Calculated properties

[r²SCAN+rVV10] InSbSe2 [R-3m], T = 300 K: percentage ratio of third-order to harmonic forces under classical thermal sampling = 27, percentage contribution of four-phonon processes to the scattering of heat-carrying phonons = 19, coherence contribution to lattice thermal conductivity in percent = 20
[r²SCAN] LaCN2Cl [P21/m], T = 600 K: percentage ratio of third-order to harmonic forces under classical thermal sampling = 21, percentage contribution of four-phonon processes to the scattering of heat-carrying phonons = 13, coherence contribution to lattice thermal conductivity in percent = 17
[r²SCAN] Pd5Mn3 [Cmmm], T = 600 K: percentage ratio of third-order to harmonic forces under classical thermal sampling = 25, percentage contribution of four-phonon processes to the scattering of heat-carrying phonons = 14, coherence contribution to lattice thermal conductivity in percent = 12
[r²SCAN] α-MoSi2, T = 300 K: percentage ratio of third-order to harmonic forces under classical thermal sampling = 11, percentage contribution of four-phonon processes to the scattering of heat-carrying phonons = 7, coherence contribution to lattice thermal conductivity in percent = 0.00
[r²SCAN] ZnO [P63mc], T = 300 K: percentage ratio of third-order to harmonic forces under classical thermal sampling = 23, percentage contribution of four-phonon processes to the scattering of heat-carrying phonons = 15, coherence contribution to lattice thermal conductivity in percent = 2
[r²SCAN+rVV10] Mg3MnTe4 [P-4m2], at 300 K: percentage ratio of third-order to harmonic forces under classical thermal sampling = 23, percentage contribution of four-phonon processes to the scattering of heat-carrying phonons = 21, coherence contribution to lattice thermal conductivity in percent = 1
[r²SCAN+U] MnRhTeO6 [P-31c], at 600 K: percentage ratio of third-order to harmonic forces under classical thermal sampling = 20, percentage contribution of four-phonon processes to the scattering of heat-carrying phonons = 5, coherence contribution to lattice thermal conductivity in percent = 9
[r²SCAN] V2PtBaO8 [P-3], T = 300 K: percentage ratio of third-order to harmonic forces under classical thermal sampling = 15, percentage contribution of four-phonon processes to the scattering of heat-carrying phonons = 14, coherence contribution to lattice thermal conductivity in percent = 11
[r²SCAN] Mg2Si2AsP3 [C2], T = 600 K: percentage ratio of third-order to harmonic forces under classical thermal sampling = 24, percentage contribution of four-phonon processes to the scattering of heat-carrying phonons = 12, coherence contribution to lattice thermal conductivity in percent = 2
[r²SCAN+rVV10] AuRbTe [Pmma], T = 300 K: percentage ratio of third-order to harmonic forces under classical thermal sampling = 26, percentage contribution of four-phonon processes to the scattering of heat-carrying phonons = 16, coherence contribution to lattice thermal conductivity in percent = 9
[r²SCAN] RhMnBaO6 [P312], T = 600 K: percentage ratio of third-order to harmonic forces under classical thermal sampling = 22, percentage contribution of four-phonon processes to the scattering of heat-carrying phonons = 14, coherence contribution to lattice thermal conductivity in percent = 13
[r²SCAN] Lu4Zr3O12 [P1], at 600 K: percentage ratio of third-order to harmonic forces under classical thermal sampling = 19, percentage contribution of four-phonon processes to the scattering of heat-carrying phonons = 22, coherence contribution to lattice thermal conductivity in percent = 42
[r²SCAN] PtLaSr2O6 [P21/c], T = 300 K: percentage ratio of third-order to harmonic forces under classical thermal sampling = 15, percentage contribution of four-phonon processes to the scattering of heat-carrying phonons = 8, coherence contribution to lattice thermal conductivity in percent = 16
[r²SCAN+U] CrMnNaF6 [P321], T = 600 K: percentage ratio of third-order to harmonic forces under classical thermal sampling = 28, percentage contribution of four-phonon processes to the scattering of heat-carrying phonons = 18, coherence contribution to lattice thermal conductivity in percent = 47
[r²SCAN] Pt3Sr2O9 [I23], T = 300 K: percentage ratio of third-order to harmonic forces under classical thermal sampling = 13, percentage contribution of four-phonon processes to the scattering of heat-carrying phonons = 6, coherence contribution to lattice thermal conductivity in percent = 5
[r²SCAN+U] InNiCuF6 [P-31c], T = 300 K: percentage ratio of third-order to harmonic forces under classical thermal sampling = 24, percentage contribution of four-phonon processes to the scattering of heat-carrying phonons = 23, coherence contribution to lattice thermal conductivity in percent = 34